Formula; Case; Theory; Remark; Result
OH-terminated amorphous SiO2 (4.1 OH nm⁻²); "reaction O-H* + HfCpCl3 → O-Hf(C5H5)Cl2* + HCl (HfCpCl3 = trichloro(cyclopentadienyl)hafnium) at a full inhibitor layer of (dimethylamino)trimethylsilane (bound by SiMe3(NMe2) + H* → SiC3H9* + C2H7N; 2.8 per nm²), less one molecule per cell,, 1.45 nm² supercell"; r²SCAN+rVV10; "one patch of a glass that a learned potential made; the slab has a lower form"; "d(H–Cl) of the reacting pair at the TS 1.39 Å; d(Hf–O) of the reacting pair at the TS 2.07 Å; d(O–H) of the reacting pair at the TS 1.50 Å; d(Hf–Cl) of the reacting pair at the TS 2.86 Å"
OH-terminated amorphous Al2O3 (7.2 OH nm⁻²); "reaction O-H* + MoCl5 → O-MoCl4* + HCl at a full inhibitor layer of hexafluoroacetylacetone (enol) (bound by Hhfac + OH* → C5HO2F6* + H2O; 2.7 per nm²), 1.11 nm² supercell"; r²SCAN+rVV10; "one patch of a glass that a learned potential made; the slab has a lower form"; "d(H–Cl) of the reacting pair at the TS 1.47 Å; d(Mo–O) of the reacting pair at the TS 1.94 Å; d(O–H) of the reacting pair at the TS 1.29 Å; d(Mo–Cl) of the reacting pair at the TS 2.60 Å"